Simulation summary

We ran r2SCAN+U on Mn$_{11}$Ta$_4$O$_{21}$ (P$\bar{3}$c1, #165) and found that its formation energy is -2.50 eV per atom.

We ran r2SCAN meta-GGA on BaNb2O6 (P-1) and found that its net magnetic moment is 0.00 μB per atom.